According to HSE06 on r2SCAN geometries, an O atom (bonded to 1 In, 1 Ga and 1 Zn; to 2 In, 1 Ga and 1 Zn without the defect; 2.71 Å from the defect) at interstitial H (charge -1; as a hydroxyl; nearest metals Ga at 2.5 Å, Ga at 2.5 Å, In at 2.6 Å, In at 2.7 Å and In at 2.8 Å) in non-crystalline In–Ga–Zn oxide with [In]:[Ga]:[Zn] = 4:1:1 (remark: such values missed their lab check; a learned potential made the glass; the structure isn't a minimum in HSE06; metals trap two of the electrons, and in HSE06 such forms are almost never as stable as charge +1) has a ¹⁷O quadrupolar coupling constant C_Q of 3.78 MHz.
According to HSE06 on r2SCAN geometries, an O atom (of a hydroxyl; neighbours Zn at 1.89 Å (which has 4 O), Zn at 1.98 Å (4 O); H at 0.970 Å; 0.97 Å from the defect) at interstitial H (charge -1; as a hydroxyl; nearest metals Zn at 2.4 Å, Zn at 2.4 Å, Zn at 2.6 Å, Zn at 2.7 Å and Zn at 3.2 Å) in amorphous Ga-Zn oxide (Ga:Zn = 1:1) (remark: such values missed their lab check; a learned potential made the glass; metals trap two of the electrons; includes a lasting rearrangement of the glass; the sign means little, as η is near 1) has a ¹⁷O quadrupolar coupling constant C_Q of -6.31 MHz and an electric field gradient asymmetry parameter of 0.97.
At the HSE06 on r2SCAN geometries level, an O atom (bonded to 3 In and 1 Ga; 3.97 Å from the defect) at an O vacancy (charge 0; the missing O was bonded to 1 In and 2 Ga; nearest metals In at 1.7 Å, Ga at 1.8 Å, Ga at 2.6 Å, Ga at 3.1 Å and In at 3.8 Å) in non-crystalline In–Ga–Zn oxide with [In]:[Ga]:[Zn] = 3:2:1 (remark: such values missed their lab check; a learned potential made the glass) shows a ¹⁷O quadrupolar coupling constant C_Q of -2.07 MHz.
According to r²SCAN, an O atom (bonded to 2 In and 1 Ga; 2.49 Å from the defect) at an O vacancy (charge +2; the missing O was bonded to 1 In and 2 Ga; nearest metals Ga at 2.0 Å, In at 2.1 Å, In at 2.8 Å, Ga at 3.0 Å and Ga at 3.1 Å) in InGaZnO$_{4}$ quenched into the amorphous state at 270 K ps⁻¹ (remark: such values missed their lab check; a learned potential made the glass) has a ¹⁷O quadrupolar coupling constant C_Q of 5.83 MHz and an electric field gradient asymmetry parameter of 0.11.
According to LAK on r2SCAN geometries, an O atom (bonded to 3 Ga; 2.83 Å from the defect) at interstitial H (charge +1; as a hydroxyl; nearest metals Ga at 2.4 Å, Zn at 2.4 Å, Ga at 2.6 Å, Ga at 3.1 Å and Ga at 3.3 Å) in amorphous Ga-Zn oxide (Ga:Zn = 2:1) (remark: such values missed their lab check; a learned potential made the glass) has a ¹⁷O quadrupolar coupling constant C_Q of 5.39 MHz.
According to r2SCAN with semicore states, an O atom (bonded to 1 In and 2 Ga at 1.81 to 2.28 Å) (the higher in coupling of 2 such) in amorphous In-Ga mixed oxide with a molar In-to-Ga ratio of 1:2 (quenched structure 8, no defects) (remark: such values missed their lab check; a learned potential made the glass) has a ¹⁷O quadrupolar coupling constant C_Q of 6.08 MHz.
At the r2SCAN with semicore states level, an O atom (bonded to 3 In and 1 Zn at 2.03 to 2.26 Å) in non-crystalline In–Ga–Zn oxide with [In]:[Ga]:[Zn] = 3:1:1 (quenched structure 6, no defects) (remark: such values missed their lab check; a learned potential made the glass) shows a ¹⁷O quadrupolar coupling constant C_Q of 2.51 MHz.
At the LAK on r2SCAN geometries level, an O atom (bonded to 1 In and 3 Zn; 1.90 Å from the defect) at interstitial H (charge +1; as a hydroxyl; nearest metals Zn at 2.4 Å, Zn at 2.5 Å, In at 2.6 Å, Zn at 2.6 Å and Zn at 3.0 Å) in amorphous In-Zn oxide (In:Zn = 2:1) (remark: such values missed their lab check; a learned potential made the glass) shows a ¹⁷O quadrupolar coupling constant C_Q of 2.01 MHz.
According to r²SCAN, an O atom (bonded to 2 Ga and 2 Zn; 2.82 Å from the defect) at an O vacancy with one H 2.8 Å away (charge -1; as H on metal; the missing O was bonded to 1 Ga and 2 Zn; the metals nearest to the vacant site are Zn at 1.5 Å, Ga at 1.6 Å, Zn at 1.9 Å, Zn at 3.2 Å and Zn at 3.5 Å) in amorphous Ga-Zn mixed oxide with a molar Ga-to-Zn ratio of 1:5 (remark: such values missed their lab check; a learned potential made the glass; metals trap two of the electrons, and in HSE06 such forms are almost never as stable as charge +1) has a ¹⁷O quadrupolar coupling constant C_Q of 3.80 MHz and an electric field gradient asymmetry parameter of 0.75.
According to LAK on r2SCAN geometries, an O atom (bonded to 1 Ga and 2 Zn; 2.90 Å from the defect) at an O vacancy holding one H (charge +1; as H on metal; the missing O was bonded to 1 In and 2 Ga; nearest metals Ga at 1.8 Å, Ga at 1.9 Å, In at 2.4 Å, Ga at 3.2 Å and Ga at 3.5 Å) in amorphous In-Ga-Zn oxide (In:Ga:Zn = 1:4:1) (remark: such values missed their lab check; a learned potential made the glass) has a ¹⁷O quadrupolar coupling constant C_Q of 5.16 MHz.
According to HSE06 on r2SCAN geometries, an O atom (bonded to 1 In, 1 Ga and 2 Zn; 3.69 Å from the defect) at interstitial H (charge +1; as a hydroxyl; nearest metals In at 2.7 Å, In at 2.8 Å, Zn at 2.9 Å, Zn at 2.9 Å and Ga at 3.1 Å) in non-crystalline In–Ga–Zn oxide with [In]:[Ga]:[Zn] = 1:1:2 (remark: such values missed their lab check; a learned potential made the glass) has a ¹⁷O quadrupolar coupling constant C_Q of 2.09 MHz.
At the HSE06 on r2SCAN geometries level, an O atom (bonded to 1 Ga and 2 Zn; to 1 Ga and 3 Zn without the defect; 2.81 Å from the defect) at an O vacancy holding one H (charge -1; as H on metal; the missing O was bonded to 1 Ga and 3 Zn; nearest metals Zn at 1.7 Å, Ga at 1.8 Å, Zn at 2.1 Å, Zn at 2.1 Å and Ga at 3.4 Å) in amorphous In-Ga-Zn oxide (In:Ga:Zn = 1:3:6) (remark: such values missed their lab check; a learned potential made the glass; it may ionize in a larger cell; metals trap two of the electrons, and in HSE06 such forms are almost never as stable as charge +1) shows a ¹⁷O quadrupolar coupling constant C_Q of 4.37 MHz.
At the r2SCAN with semicore states level, an O atom (bonded to 3 Ga at 1.85 to 1.95 Å) in amorphous In-Ga mixed oxide with a molar In-to-Ga ratio of 1:5 (quenched structure 3, no defects) (remark: such values missed their lab check; a learned potential made the glass) shows a ¹⁷O quadrupolar coupling constant C_Q of 7.30 MHz.
According to r²SCAN, an O atom (bonded to 3 In and 1 Ga; 3.02 Å from the defect) at an O vacancy holding one H (charge +1; as H on metal; the missing O was bonded to 3 In and 1 Ga; nearest metals In at 2.2 Å, In at 2.2 Å, In at 2.2 Å, Ga at 2.3 Å and Ga at 4.0 Å) in amorphous In-Ga mixed oxide with a molar In-to-Ga ratio of 2:1 (remark: such values missed their lab check; a learned potential made the glass) has a ¹⁷O quadrupolar coupling constant C_Q of -2.04 MHz and an electric field gradient asymmetry parameter of 0.66.
At the LAK on r2SCAN geometries level, an O atom (bonded to 3 In and 1 Zn; 2.89 Å from the defect) at interstitial H (charge +1; as a hydroxyl; nearest metals Zn at 2.5 Å, Zn at 2.5 Å, In at 2.7 Å, In at 2.7 Å and In at 2.8 Å) in amorphous In-Zn mixed oxide with a molar In-to-Zn ratio of 5:1 (remark: such values missed their lab check; a learned potential made the glass) shows a ¹⁷O quadrupolar coupling constant C_Q of -1.50 MHz.
At the HSE06 on r2SCAN geometries level, an O atom (bonded to 3 Ga; 3.04 Å from the defect) at an O vacancy (charge +2; the missing O was bonded to 3 Ga; nearest metals Ga at 1.9 Å, Ga at 2.1 Å, Ga at 2.4 Å, Ga at 3.5 Å and Ga at 3.5 Å) in amorphous Ga2O3 (remark: such values missed their lab check; a learned potential made the glass) shows a ¹⁷O quadrupolar coupling constant C_Q of 4.63 MHz.
At the LAK on r2SCAN geometries level, an O atom (bonded to 2 Ga and 1 Zn; 3.68 Å from the defect) at interstitial H (charge -1; as a hydroxyl; nearest metals Zn at 2.3 Å, Ga at 2.3 Å, Ga at 2.4 Å, Ga at 2.7 Å and Ga at 3.0 Å) in amorphous Ga-Zn mixed oxide with a molar Ga-to-Zn ratio of 5:1 (remark: such values missed their lab check; a learned potential made the glass; metals trap two of the electrons; includes a lasting rearrangement of the glass) shows a ¹⁷O quadrupolar coupling constant C_Q of 5.69 MHz.
At the HSE06 on r2SCAN geometries level, an O atom (bonded to 3 In and 1 Ga; 3.51 Å from the defect) at an O vacancy holding one H (charge +1; as H on metal; the missing O was bonded to 1 In, 1 Ga and 1 Zn; nearest metals Ga at 1.7 Å, In at 2.3 Å, Zn at 2.4 Å, In at 3.3 Å and Zn at 3.3 Å) in non-crystalline In–Ga–Zn oxide with [In]:[Ga]:[Zn] = 2:1:2 (remark: such values missed their lab check; a learned potential made the glass) shows a ¹⁷O quadrupolar coupling constant C_Q of 2.73 MHz.
According to HSE06 on r2SCAN geometries, an O atom (bonded to 2 In and 1 Zn; 3.47 Å from the defect) at an O vacancy holding one H (charge -1; as H on metal; the missing O was bonded to 3 In and 1 Zn; nearest metals Zn at 1.7 Å, In at 1.9 Å, In at 2.7 Å, Zn at 3.1 Å and In at 3.2 Å) in amorphous In-Ga-Zn oxide (In:Ga:Zn = 5:1:6) (remark: such values missed their lab check; a learned potential made the glass; metals trap two of the electrons, and in HSE06 such forms are almost never as stable as charge +1) has a ¹⁷O quadrupolar coupling constant C_Q of 4.15 MHz.
At the HSE06 on r2SCAN geometries level, an O atom (bonded to 1 In and 2 Zn; 3.88 Å from the defect) at interstitial H (charge -1; as a hydroxyl; nearest metals Zn at 2.6 Å, Zn at 2.6 Å, In at 2.6 Å, In at 2.6 Å and Ga at 2.7 Å) in amorphous In-Ga-Zn oxide (In:Ga:Zn = 5:1:3) (remark: such values missed their lab check; a learned potential made the glass; metals trap two of the electrons, and in HSE06 such forms are almost never as stable as charge +1; includes a lasting rearrangement of the glass) shows a ¹⁷O quadrupolar coupling constant C_Q of 4.65 MHz.
According to LAK on r2SCAN geometries, an O atom (bonded to 1 In and 3 Zn; 2.96 Å from the defect) at an O vacancy with one H 4.0 Å away (charge -1; as H on metal; the missing O was bonded to 4 Zn; the metals nearest to the vacant site are In at 1.9 Å, Zn at 2.0 Å, Zn at 2.0 Å, Zn at 2.0 Å and In at 3.2 Å) in amorphous In-Zn mixed oxide with a molar In-to-Zn ratio of 1:5 (remark: such values missed their lab check; a learned potential made the glass; it may ionize in a larger cell; metals trap two of the electrons, and in HSE06 such forms are almost never as stable as charge +1) has a ¹⁷O quadrupolar coupling constant C_Q of 3.11 MHz.
According to LAK on r2SCAN geometries, an O atom (bonded to 4 In; 3.24 Å from the defect) at an O vacancy (charge +2; the missing O was bonded to 3 In; nearest metals In at 2.7 Å, In at 2.7 Å, Ga at 2.8 Å, In at 2.9 Å and In at 3.2 Å) in amorphous In-Ga mixed oxide with a molar In-to-Ga ratio of 1:1 (remark: such values missed their lab check; a learned potential made the glass) has a ¹⁷O quadrupolar coupling constant C_Q of -2.02 MHz.
At the LAK on r2SCAN geometries level, an O atom (bonded to 1 In, 1 Ga and 1 Zn; 3.74 Å from the defect) at interstitial H (charge -1; as H on metal; nearest metals Ga at 1.8 Å, In at 1.9 Å, Ga at 3.1 Å, Ga at 3.3 Å and Ga at 3.3 Å) in non-crystalline In–Ga–Zn oxide with [In]:[Ga]:[Zn] = 1:3:2 (remark: such values missed their lab check; a learned potential made the glass; usually not the lowest form at this charge; includes a lasting rearrangement of the glass) shows a ¹⁷O quadrupolar coupling constant C_Q of -5.03 MHz.
According to LAK on r2SCAN geometries, an O atom (bonded to 3 In and 1 Ga at 2.02 to 2.16 Å) in amorphous In-Ga mixed oxide with a molar In-to-Ga ratio of 3:1 (quenched structure 8, no defects) (remark: such values missed their lab check; a learned potential made the glass) has a ¹⁷O quadrupolar coupling constant C_Q of -0.96 MHz.
According to LAK on r2SCAN geometries, an O atom (bonded to 1 In and 2 Ga at 1.81 to 2.20 Å) in amorphous In-Ga-Zn oxide (In:Ga:Zn = 2:3:1) (defect-free, quenched sample 6) (remark: such values missed their lab check; a learned potential made the glass) has a ¹⁷O quadrupolar coupling constant C_Q of -3.46 MHz.